## Cu$_{2}$Ga$_{3}$NiSc$_{2}$Zr in Amm2
r2SCAN results
average volume per atom: 16 Å³ per atom